First-principles data

| Crystal | Method | Remark | Result |
|---|---|---|---|
| tetragonal Mn3Ga(001)/cubic SrTiO3(100) stack | r²SCAN+rVV10 | - | minimum atom–atom distance between film and substrate 1.96 angstrom; interface dipole 0.00 eV |
| HfZr on amorphous SiO2 | DFT-r2SCAN | a learned potential made the glass | effective work function of the metal on the dielectric 3.527 eV; vacuum WF of the gate electrode with the dielectric removed 3.383 eV; work of separation W_sep without relaxation 2.491 J/m² |